Calculated properties

HSE06 run on chalcopyrite SnMgAs2 finished: theoretical energy gap = 1.29 eV